Computed values

Calculations on the reaction C5H10F3OSi* + H* → C5H11F3OSi at a full inhibitor layer of (dimethylamino)dimethyl(3,3,3-trifluoropropyl)silane (bound by SiMe2(C2H4CF3)(NMe2) + H* → SiC5H10F3* + C2H7N; 0.7 per nm²) on methylated amorphous SiO2 (a model of SiOCH), with 2.8 Si-CH3 and 1.4 OH per nm² (1.45 nm² cell) with rev-vdW-DF2//r²SCAN+rVV10 (remark: r2SCAN+rVV10 missed its lab check on layers' densities and losses; a higher saddle may lie on the way; from a constrained structure, not a true saddle; one patch of a glass that a learned potential made; the saddle may be that of another motion; the slab may have a lower form) yield a ΔE‡ of 5.66 eV.
With LAK on r²SCAN geometries, we obtain for an O atom (bonded to 4 In; to 3 In without the defect; 2.78 Å from the defect) at an O vacancy holding two H (charge 0; as two H on metals; the missing O was bonded to 1 In, 1 Ga and 2 Zn; nearest metals Ga at 1.8 Å, Zn at 2.0 Å, In at 2.2 Å, Zn at 2.3 Å and In at 3.6 Å) in a-InGaZnO4 (cooling rate 270 K/ps) (remark: such values missed their lab check; a learned potential made the glass) an oxygen-17 quadrupolar coupling C_Q of 2.90 MHz.
With DFT (LDA), we obtain for cation-deficient wurtzite Zn0.67Mg0.33O with 4.17% of cation sites vacant to compensate Al on 8.33% of cation sites (zero stress, single Zn26Mg16Al4O48 SQS, monodomain state) (remark: the same calculation in r2SCAN+rVV10 missed its lab check) a piezoelectric coefficient d33 of 25.4 pm/V, a piezoelectric coefficient d31 of -10.3 pm/V, a piezoelectric coefficient d15 of -11.5 pm/V and a d33,f piezo coefficient of a clamped thin film (c-axis direction) of 11.48 pm/V.
Calculations on TiO2 in the anatase structure ((112)-oriented film under +2% biaxial strain, space group C2/c) with DD-PBE0 on r²SCAN+rVV10 geometries (remark: not checked against measurements) yield a calculated VBM–CBM gap of 3.5 eV.
With HSE06 ΔSCF on r²SCAN+rVV10 geometries, we obtain for an I atom (in a molecule with no bond to the surface; accepting an H bond from N) of intact adsorbed SiH2I2 on amorphous Si3N4 with 4.3 NH2 and 4.3 NH per nm² (coverage 0.86 per nm²) (remark: its lab check passed, but had no case like this; one small patch, and a learned potential made the glass; the surface is metastable, as it has a lower form; partly dissociated, with a bond stretched by over 18%) an I 3d5/2 core-level binding energy (CLBE, from the surface's pre-adsorption vacuum level, aligned to one measured peak) of 622.13 eV.
With r²SCAN+rVV10, we obtain for a shorted capacitor of polar (Pca21) ZrO2 (001) between Re(0001) electrodes (8 cation planes thick, hcp Re strained to fit the film, abrupt single-domain model, polarization counted from cubic fluorite) (remark: this method missed its lab check; the electrode is strained by up to 6.0%; includes any change in the interface's bonding) a Φn(P away from electrode) − Φn(P toward electrode) of -0.59 eV, a thick-film-scaled ΔΦB for electrons (P away from electrode − P toward electrode) of -0.51 eV and an effective screening length λ_eff of -0.041 Å.
With ωB97M-V//PBE0-D3(BJ), we obtain for the gas-phase reaction GeCl2(NH2)2 → GeCl2(NH2) + NH2 (remark: not checked against measurements) a bond dissociation energy at 298 K (as an enthalpy) of 354.5 kJ/mol, a ΔG (298 K, 1 bar) of 304 kJ/mol, a ΔG (500 K, 1 bar) of 270 kJ/mol and a ΔG (700 K, 1 bar) of 236 kJ/mol.
With LAK on r²SCAN geometries, we obtain for an O vacancy (charge +1; the missing O was bonded to 2 In and 2 Zn; nearest metals Zn at 1.7 Å, In at 2.1 Å, In at 2.2 Å, Zn at 2.9 Å and Zn at 3.4 Å) in amorphous In-Ga-Zn oxide (In:Ga:Zn = 5:1:3) (remark: not checked against measurements; a learned potential made the glass; the structure isn't a minimum in HSE06; it may ionize in a larger cell; this form is never the stable one in HSE06) a standard deviation of the full EPR spectrum due to In, Ga and H hyperfine splittings of 142.4 mT, an rms width of the whole ESR spectrum from In, Ga and H hyperfine coupling with the dominant nucleus omitted of 21.5 mT and an effective fraction of the ~170-atom cell over which the spin is delocalised (participation ratio) of 0.083.
Calculations on manganese on an aluminum site at an antiphase domain boundary lying on (112) in cubic RuAl in Pm-3m (shift vector 1/2[11-1], laterally offset from the ideal fault structure) with RPBE on r²SCAN geometries (remark: not checked against measurements) yield a segregation energy at the site closest to the fault plane (negative = bound) of -0.141 eV.
Calculations on CH3N(CH3)CH2CH(O)N(CH3)CH3 adsorbed on the Co (0001) facet with optB88-vdW//rev-vdW-DF2 (remark: the same calculation in rev-vdW-DF2 missed its lab check) yield an E_f (vs. CH4(g), NH3(g), H2O(g), H2(g)) of 4.35 eV.
Calculations on Ia-3 In2O3 with 9.5×10²⁰ La atoms/cm³ occupying 3.12% of the In positions (neutral dopant in a periodic supercell, site coordinated by 6 O, undoped r2SCAN lattice parameters, site symmetry 2, without SOC) with LAK on r²SCAN geometries (remark: the same calculation in HSE06 missed its lab check; another form is close in energy, and other methods may prefer it) yield a calculated dopant-induced band-gap change ΔEg between host-derived band edges of 0.136 eV.
With RPBE//rev-vdW-DF2, we obtain for the reaction Al(CH3CH(CH2)CH3)2Cl* → Al(CH3CH(CH2)CH3)Cl* + CH3CH(CH2)CH3* on Al/Rh-terminated RhAl(110) (remark: this method puts whole depositions too far uphill; an adsorbate has partly split) a reaction energy at infinite separation of the adsorbed species of -0.39 eV.
With r²SCAN+rVV10//rev-vdW-DF2, we obtain for NHNH adsorbed on the Pt (111) facet (remark: the same calculation in rev-vdW-DF2 missed its lab check) an adsorption energy, with more negative values meaning stronger binding of -1.97 eV and a formation energy (reference species: NH3(g), H2(g)) of 1.61 eV.
Calculations on (Mg, Si)-codoped w-Al0.67Sc0.33N with Mg on 8.33% and Si on 8.33% of cation sites (zero stress, single Al24Sc16Si4Mg4N48 SQS, monodomain state) with hybrid DFT (HSE06) (remark: not checked against measurements) yield a piezoelectric modulus e33 of 2.59 C/m2, a piezoelectric modulus e31 of -0.70 C/m2, a piezoelectric modulus e15 of -0.24 C/m2 and an e31,f of -2.45 C/m2.
Calculations on one H2O molecule in amorphous SiBCN with 8% H (modelled as Si28B24N54C8H10) (at one cell's bottleneck, in a ring of 4 Si, 5 B and 9 N atoms, centred 1.78 Å from the nearest atom of the undisturbed glass, closest contact O to H 1.86 Å) with transition-state theory on r²SCAN+rVV10 (remark: not checked against measurements; the glass is a bond-switching model; may hold only below about 10^-3 Pa; for the intact gas, which may also react with the glass; a lower path may be missing; uncertain by an order of magnitude or more; a real film may be far more permeable) yield a base-10 logarithm of the gas permeability of that cell in mol/(m·s·Pa) at 25 °C in the dilute limit of -13.3.
With rev-vdW-DF2, we obtain for the band of the O-H stretch of weakly hydrogen-bonded OH bonded to two Al (3 modes per cell) at the reacting site after the step O-H* + MoCl5 → O-MoCl4* + HCl on OH-terminated α-Al2O3(0001) with 15.3 bridging OH nm⁻² (slab model with a cell area of 1.4 nm²) (remark: the product may have lower forms) a mean length of the bonds involved in the stretch of 0.976 Å.
With PBEsol on r²SCAN+rVV10 geometries, we obtain for the NiSi2/Al0.67Sc0.33N/NiSi2 stack in short circuit ((0001)-oriented wurtzite film, Si-terminated (111) electrodes) (8 cation planes thick, ordered alloy with zigzag chains of the rarer cation, fluorite-type NiSi2 strained to fit the film, abrupt single-domain model, polarized from bottom to top, with one N moved from the film's outermost layer into the electrode at the bottom interface, one per 83 Å², neutral cell) (remark: not checked against measurements; an electrode reconstructed; the defect is spread over several sites) an energy to transfer that N atom into the electrode of 2.45 eV.
With r²SCAN+rVV10, we obtain for the etch step Cl2(g) → Cl (on the site's neighbour Si) + Cl (on the site's own Si), with the surface's Si-Si parted (the first reaction of Cl2 near the Si-O back bond of (*O)(*Si)(*SiCl)SiCl; O inserted in one of its back bonds) on Si(100)-(2×1):Cl with one Cl per dimer atom (lateral cell size: 1.18 nm²) a ZPE(TS) − ZPE(adsorbed reactant) of -0.01 eV, a zero-point energy correction to the TS energy with respect to the isolated reactants of 0.00 eV, a ZPE correction to E_ads (before reaction) of 0.01 eV and a ZPE correction to the reaction energy (separated reactants → product) of 0.05 eV.
Calculations on an isolated slab with 6 metal-atom layers built from bulk P42/nmc HfO2 in the (110) orientation (Miller indices referred to a 3.6 × 3.6 × 5.2 Å cell, 2 H2O adsorbed per 26 Å² surface cell on each side) with LDA on r²SCAN+rVV10 geometries (remark: not checked against measurements; it may have no barrier to the lower form; only metastable) yield a formation energy relative to monoclinic P21/c bulk and gas-phase H2O at 0 K of -68.5 meV per cation.
Calculations on gaseous AlMe(SiH3) (name: methyl(silyl)aluminium) with binary-encounter-Bethe (BEB) theory on Hartree-Fock orbitals with an ωB97M-V threshold (remark: not checked against measurements) yield an electron-impact ionization rate constant (Maxwellian EEDF, Te = 2 eV) of 1.1e-15 m³/s, an electron-impact ionization rate constant (Maxwellian EEDF, Te = 3 eV) of 5.4e-15 m³/s, an electron-impact ionization rate constant (Maxwellian EEDF, Te = 5 eV) of 2.5e-14 m³/s and an electron-impact ionization rate constant (Maxwellian EEDF, Te = 10 eV) of 1e-13 m³/s.
Calculations on SiHCl2(ads) → SiHCl(ads) + Cl(ads) on NiSi(111) with mixed Ni/Si termination with optB88-vdW//rev-vdW-DF2 (remark: not checked against measurements) yield a reaction energy at infinite separation of the adsorbed species of -0.51 eV.
With B3LYP-D4/C-PCM, we obtain for the first intermediate in the aqueous oxidation of the Si-Si bond of SiF3-SiH3 (a cluster model of silicon) by HO2⁻ (3 further explicit waters, etchant at 1 mol/L, multistep oxidation; at this point: adduct) a Si(central)–Si(leaving) bond length of 2.345 Å, a Si-O bond length (entering group) of 1.869 Å and an angle between the newly formed bond and the leaving-group bond of 92 degrees.
Calculations on interstitial Cr in B-Ta2O5 in C2/c with DD-RSH-CAM (remark: a lower state may be missing; a charge may not be stable; this method missed its lab check on levels) yield a zero-phonon energy for electron capture at a centre of charge +4 of 4.53 eV, a relaxation energy for electron capture in charge state +4 of 1.38 eV, a mean phonon energy ħω for electron capture at q = +4 of 83 meV, a lower bound to the Huang-Rhys S factor for electron capture at a centre in charge state +4 of 16.6, a classical activation energy for non-radiative electron capture by a centre of charge +4 of 1.79 eV and a peak photon energy emitted if electron capture by the +4 charge state is radiative of 3.15 eV.
Calculations on the reaction GaClBr2(g) + e⁻ → GaClBr⁺(g) + Br⁻(g) + e⁻ with CCSD(T)//ωB97X-D3(BJ) (remark: not checked against measurements) yield a 0 K thermochemical limit for the reaction of 8.23 eV.
With harmonic transition-state theory on rev-vdW-DF2, we obtain for the reaction RuCp2* → Ru(cyclo[CCHCHCHCH])(Cp)* + H* on Ru(0001) precovered with 7.5 NH per nm² (1.59 nm² cell) (remark: this method missed its lab check on clean surfaces' barriers; may be too fast, as any rise to the separated fragments isn't counted) a log10(kf/s⁻¹) at 200 °C of 8.8, a log10(kf/s⁻¹) at 300 °C of 9.4 and a log10(kf/s⁻¹) at 400 °C of 9.9.
With RPBE//rev-vdW-DF2, we obtain for the SiIOH_ads → OH_ads + SiI_ads step on the Ru/Si-terminated surface of CsCl-type RuSi(110) (remark: the saddle has no imaginary mode on a rigid slab) an energy barrier for the surface reaction from the adsorbed initial state of 0.97 eV.
Calculations on chlorine replacing fluorine (ClF) in α-AlF3 with G0W0@r²SCAN + r²SCAN relaxation energies (remark: the host's gap may be too narrow; not converged with the cell's size; not checked against measurements) yield a donor level (0/1+) above Ev of 3.93 eV.
With r²SCAN+rVV10, we obtain for the reaction [O]* + MoCl5 → Cl* + [O]MoCl4 at a full inhibitor layer of butanoic acid (bound by nPrCOOH → C4H7O* + O* + ½ H2; 3.9 per nm²) on bare molybdenum(110) (1.54 nm² periodic slab model) a Bader net atomic charge of the reacting O at the saddle point of -1.17 e and a Bader net atomic charge of the reacting Cl at the saddle point of -0.60 e.
With DFT (r2SCAN), we obtain for an In atom (bonded to 5 O; to 6 O without the defect; 2.42 Å from the defect) at an O vacancy (charge +2; the missing O was bonded to 3 In and 1 Zn; nearest metals In at 2.2 Å, In at 2.2 Å, In at 2.4 Å, Zn at 2.9 Å and In at 3.6 Å) in non-crystalline In–Ga–Zn oxide with [In]:[Ga]:[Zn] = 2:1:1 (remark: not checked against measurements; a learned potential made the glass; includes a lasting rearrangement of the glass; without the cell's charged background, about 0.2 eV higher per unit of positive charge; with the core hole its sign may differ) an initial-state indium 1s core-electron binding energy minus its mean value in the film without defects of 0.59 eV and a ΔEB(In 1s, initial state) with respect to the same site in the defect-free cell of 0.45 eV.
Calculations on an O atom (bonded to 2 In and 2 Zn; 2.83 Å from the defect) at an O vacancy holding one H (charge +1; as H on metal; the missing O was bonded to 1 In, 1 Ga and 1 Zn; nearest metals Zn at 1.8 Å, In at 2.2 Å, Ga at 2.7 Å, Zn at 3.3 Å and Zn at 3.7 Å) in non-crystalline In–Ga–Zn oxide with [In]:[Ga]:[Zn] = 1:3:2 with HSE06 on r²SCAN geometries (remark: such values missed their lab check; a learned potential made the glass) yield an oxygen-17 quadrupolar coupling C_Q of 3.20 MHz.
Calculations on gaseous Fe(dmae)2 (dmae: 2-dimethylaminoethoxo) with r²SCAN-D4//PBE0-D3(BJ) (remark: a ground state's spin is unsure) yield an E(S=1) − E(S=2) of 4.8 kJ/mol and an energy of the broken-symmetry singlet relative to the quintet of 41.5 kJ/mol.
Calculations on a Zn atom (neighbours O at 1.91, 1.99, 1.99 and 2.03 Å; nearest metal Zn at 2.78 Å; 2.46 Å from the defect) at interstitial H (charge +1; as a hydroxyl; nearest metals Zn at 2.5 Å, Zn at 2.5 Å, Zn at 2.5 Å, Zn at 2.9 Å and Ga at 2.9 Å) in gallium zinc oxide (amorphous, 1 Ga per 2 Zn) with HSE06 on r²SCAN geometries (remark: such values missed their lab check; a learned potential made the glass) yield a C_Q (e²qQ/h) of ⁶⁷Zn of -20.5 MHz and a η (EFG) of 0.47.